DFT results

compound & space group & case & method & theoretical largest E$_{g}$ near the Fermi energy [eV] & theoretical E$_{LUMO}$ − E$_{HOMO}$ [eV] & experiment \\
\hline
rutile SnO$_{2}$ & P4$_{2}$/mnm & - & HSE06 hybrid DFT & 2.927 & 2.927 & band gap = 3.6 eV (tetragonal) \\
ordered CdS$_{0.6}$Te$_{0.4}$ & Cm & Se$_\text{S}$ center (site 2 of 3), 1-in-9 replacement & HSE06 hybrid DFT & 0.723 & 0.723 & CdS0.6Te0.4 (alloy): optical gap = 1.54 eV (film, direct allowed transition, Tauc plot) \\